| compound | space group | method | E_b (Wannier-Mott) [eV] | exciton radius in the hydrogenic Wannier-Mott model [Å] |
|---|---|---|---|---|
| rhombohedral ordered Ga₁.₅Al₀.₅O₃ | R3̄, #148 | the Wannier-Mott model (on r2SCAN's masses and permittivity) | 0.248 | 7.8 |